Zn$_3$Te$_2$Se (Cc) was studied in the study of doping limits (r2SCAN+rVV10, against HSE06's band edges), where its n-type doping limit below the conduction-band bottom equals 0.29 eV and its p-type doping limit above the valence-band top equals -0.53 eV.
Rb$_2$CN$_2$ (C2/m) was studied in the study of doping limits (r2SCAN, against HSE06's band edges), where its n-type doping limit below the conduction-band bottom equals 0.813 eV and its p-type doping limit above the valence-band top equals 1.31 eV.
Within the study of doping limits (r2SCAN+rVV10, against HSE06's band edges), Zn$_2$Sn$_2$Sb$_3$P (C2) is found to have a n-type doping limit below the conduction-band bottom of 0.07 eV and a p-type doping limit above the valence-band top of -0.37 eV.
Within the study of doping limits (r2SCAN+rVV10, against HSE06's band edges), Cs$_2$Zn$_3$SnP$_4$ (Cm) is found to have a n-type doping limit below the conduction-band bottom of -0.03 eV and a p-type doping limit above the valence-band top of 0.03 eV.
Within the study of doping limits (r2SCAN+rVV10, against HSE06's band edges), Tl$_2$HfS$_3$ (P2$_1$/m) is found to have a n-type doping limit below the conduction-band bottom of -0.11 eV and a p-type doping limit above the valence-band top of -0.45 eV.
Within the study of doping limits (r2SCAN+rVV10, against HSE06's band edges), Mg$_2$TeSe (I$\bar{4}$2d) is found to have a n-type doping limit below the conduction-band bottom of -0.39 eV, a p-type doping limit above the valence-band top of 0.38 eV and a higher doping limit of 0.38 eV.
Within the study of doping limits (r2SCAN, against HSE06's band edges), CuAlTeS (I2$_1$2$_1$2$_1$) is found to have a n-type doping limit below the conduction-band bottom of 0.832 eV.
Ba$_2$GeP$_2$ (P2$_1$/c) was studied in the study of doping limits (r2SCAN, against HSE06's band edges), where its n-type doping limit below the conduction-band bottom equals -0.506 eV and its p-type doping limit above the valence-band top equals -0.15 eV.